r²SCAN+rVV10 gives EuGa2I6 (space group R3) a ΔE_f of -0.97 eV per atom.
HSE06 gives a defect pair of an interstitial H atom and an interstitial H atom in diamond-cubic Ge (space group Fd-3m) a complex binding energy (isolated defects minus complex) for (H_{i}–H_{i})^0 from H_{i}^- + H_{i}^+ of 2.15 eV.
r²SCAN+rVV10 gives Ba2Ni (space group P63mc) a ΔE_f of 0.11 eV per atom.
r²SCAN+rVV10 predicts that the (1-12) surface of C10H9AgF3N3O3S (space group P-1) (ending in 2 F over H (out of 4 H), H, C (out of CONH), C (out of C4ON), CF, ON (out of CONS), half a plane of C4H6, CS (out of CONS), C, C3ON (out of C4ON), ONH (out of CONH), Ag, 3 H (out of 4 H) and 2 F, from the bulk band edges) has an ionization energy of 6.40 eV.
HSE06 gives the (010) surface of ZnBeTe2 (space group Pmn21) (ending in BeTe over BeTe, from the bulk band edges) an ionization energy of 5.53 eV.
r²SCAN with HSE06 band edges predicts that a substitutional F impurity at the O site in CuNb3O8 (space group P21/c) (on the 4e position, fractional coordinates 0.15, 0.07, 0.45) (remark: further charges may be stable) has a number of unpaired electrons in the +1 charge state of 0.00 and a number of unpaired electrons in the 0 charge state of 1.
r2SCAN gives the (001) RuP surface (space group Pnma) (terminated by P over Ru) a surface energy σ of 1.89 J/m^2.
r²SCAN with HSE06 band edges predicts that a substitutional Be impurity at the B site in Ba2MgB6O12 (space group R-3) (remark: further charges may be stable) has a luminescence band width at room temperature for capture of an electron by the defect with charge 0 of 0.75 eV.
r²SCAN+rVV10 with HSE06 band edges gives a Sb-site vacancy in Sb8Se3S9 (space group P-1) (2i site at (0.14, 0.82, 0.53), under the growth conditions most favorable for the defect) a formation energy E_f of the defect with charge +3 for a Fermi level at the top of the valence band of -0.42 eV, a formation energy E_f of the defect with charge +1 for a Fermi level at the top of the valence band of 0.23 eV and a formation energy E_f of the defect with charge -3 for a Fermi level at the top of the valence band of 3.12 eV.
HSE06 predicts that Ru_{i} migration in anatase TiO2 (space group I41/amd) (q = +2) has an energy barrier for three-dimensional migration of 1.70 eV.
r2SCAN gives the (101) CoPt4 surface (space group I4/mmm) (terminated by Co over Pt) a work function Φ of 4.79 eV.
r²SCAN with HSE06 band edges gives an interstitial H atom in Na2PtSe2 (space group Cmc21) (defect formation energy minimized over growth conditions) a formation energy with the Fermi level at midgap of 1.70 eV.